AlN(10-10), with one F on each top Al and one H on each top N, recoil ejection of Al from the surface, kick along the outward normal to the Al atom, which has 4 Al-N bonds to the surface and lies 2.45 Å below the highest atom, 0.93 nm² cell at 0 K, one trajectory after a recoil of 23.61 eV | r2SCAN molecular dynamics | kinetic energy of Al along the surface normal at t = 4.21 fs 21.50 eV | kinetic energy of Al along the surface normal at t = 8.71 fs 18.45 eV | kinetic energy of Al along the surface normal at t = 12.7 fs 16.41 eV | kinetic energy of Al along the surface normal at t = 17.81 fs 13.72 eV | kinetic energy of Al along the surface normal at t = 23.41 fs 10.98 eV | kinetic energy of Al along the surface normal at t = 28.55 fs 9.00 eV